DFT results

crystal, space group, theory, result
Zr2CN, "P4/mmm, no. 123", r2SCAN, volume 12.6 Å³/atom
In2GaAl3N6, "Cm, no. 8", MACE-MPA-0 (machine-learned potential), E_form -0.75 eV atom⁻¹